DFT results

r²SCAN predicts that MgFe2SnS6 (P-3m1) has a maximum local magnetic moment of 3.45 μ_B, a magnetic polarization J of 0.00 T and an energy of the lowest non-ferromagnetic order relative to the ferromagnetic state of -350 meV per magnetic atom.
r²SCAN gives Co2 Na1 Se2 (I4/mmm, tetragonal) a formation energy from the elements of -0.51 eV per atom.
PBE gives Co1 H2 Pd2 (I4/mmm, tetragonal) a volumetric mass density of 9.30 g/cm³, an energy above the convex hull of competing phases of 173 meV atom⁻¹, an E_coh of 3.29 eV per atom and a Fermi-level density of states of 0.70 per eV per atom.
r²SCAN predicts that Au4 Ca1 Cd2 (I4/mmm, tetragonal) has a mean atomic volume of 20.3 Å^3/atom.